Compound	Space group	System	Theory	Lattice constant a [Å]	Lattice constant c [Å]	Mean distance from the doped site to its 6 nearest neighbours [Å]	Change in volume per atom [%]
AlGa₃O₆	No. 146	Sn_Ga (site 3 of 3), doped with 8.33% tin	PBEsol	5.004	13.47	2.109	3.228